Calculated properties

According to r2SCAN, the Co_Al defect in AlC2O6Rb in R-3 (sublattice concentration 1/4) has a total spin magnetic moment of the cell of 4 μ_B and a maximum local spin moment of 3.066 μ_B. At the r2SCAN level, the Pb_Te^0 defect (next to 6 Pb) in MgPb3Se2Te2 in R3m (32-atom simulation cell) (remark: doubtful: the moment doesn't fit the electron count, so bands are partly filled on this k-mesh) shows a total spin magnetic moment of the cell of 1.854 μ_B and a maximum local spin moment of 0.538 μ_B. According to optB86b-vdW, Fe3Ge in Fm-3m (remark: doubtful) has a total spin magnetic moment of the cell of 21.76 μ_B. At the r2SCAN+D4 level, the Sb_Mg defect (site 3 of 3) in Cd2Mg3S8Zn3 in Pm (sublattice concentration 1/6) shows a total spin magnetic moment of the cell of 1 μ_B and a maximum local spin moment of 0.289 μ_B. At the TASK level, the Bi_Te defect (next to 4 Cd) in Cd3Mg3Se4Te2 in P3m1 (sublattice concentration 1/8) (remark: doubtful: the moment doesn't fit the electron count, so bands are partly filled on this k-mesh) shows a total spin magnetic moment of the cell of 0.840 μ_B and a maximum local spin moment of 0.259 μ_B. According to HSE06, the Ca_Li^0 defect in AsCaLi in P4/nmm (24-atom simulation cell) (remark: doubtful: a missing or small moment may come from starting with too little spin, or none) has a total spin magnetic moment of the cell of 0.000 μ_B and a maximum local spin moment of 0.000 μ_B. At the r2SCAN level, a neutral O vacancy (site 3 of 3) in Sr3IrO6 in P21/c (40-atom cell) (remark: not the ground state) shows a total spin magnetic moment of the cell of 10 μ_B and a maximum local spin moment of 1.338 μ_B. At the LDA level, the Al_Sn defect in HfS4Sn in P-3m1 (x_Al = 25%) (remark: doubtful) shows a total spin magnetic moment of the cell of 0.444 μ_B and a maximum local spin moment of 0.118 μ_B. At the r2SCAN level, the O_i^0 defect in MnO6Pt3 in Cmmm (30-atom simulation cell) (remark: not the ground state) shows a total spin magnetic moment of the cell of 14.96 μ_B and a maximum local spin moment of 4.293 μ_B. At the LDA level, the V_In^0 defect (site 2 of 7) in As6GaIn7Sb2 in Pm (32-atom simulation cell) (remark: doubtful) shows a total spin magnetic moment of the cell of 0.000 μ_B and a maximum local spin moment of 0.000 μ_B. At the LDA level, the Ru_Zn defect in kesterite Cu2GeS4Zn in I-4 (sublattice concentration 1/4) (remark: doubtful: the moment doesn't fit the electron count, so bands are partly filled on this k-mesh) shows a total spin magnetic moment of the cell of 0.587 μ_B and a maximum local spin moment of 0.300 μ_B. At the HSEsol level, the B_N defect in MnN3Sr3 in P6_3/m (sublattice concentration 1/12) shows a total spin magnetic moment of the cell of 6 μ_B and a maximum local spin moment of 1.866 μ_B. According to PBEsol+U, the Pb_Ti defect in ilmenite NiO3Ti (sublattice concentration 1/8) (remark: not the ground state) has a total spin magnetic moment of the cell of 16 μ_B and a maximum local spin moment of 1.755 μ_B. According to r2SCAN, the In_Cd defect in BiBr6CdCs in P312 (sublattice concentration 1/6) has a total spin magnetic moment of the cell of 1 μ_B and a maximum local spin moment of 0.405 μ_B. According to TM, Cr substituting for Y in rock-salt YN in Fm-3m (1 in 16) has a total spin magnetic moment of the cell of 3 μ_B and a maximum local spin moment of 2.767 μ_B. According to LDA, Ba substituting for Ca (6-fold site) in Ca4IrO6 in R-3c (1 in 16) has a total spin magnetic moment of the cell of 4 μ_B and a maximum local spin moment of 0.575 μ_B.